Simulation summary

Crystal, System, Method, Remark, "Free-surface segregation energy from its most stable form, off the lattice sites beside an empty Co site, in bulk CoSi2 (negative if bound) (solute on the Ru fracture surface) [eV]"
magnesium substituting for cobalt at the coincidence interface between Si-terminated CoSi2(111) and Ru(0001), "one solute atom per 0.86 nm², matched at 7:13 surface cells, rotated by 5.2°, Ru strained by 2% and 2%", r²SCAN, "not checked against measurements; an idealized interface, with no sites tried inside the Ru; the conductor would break within itself first", -2.75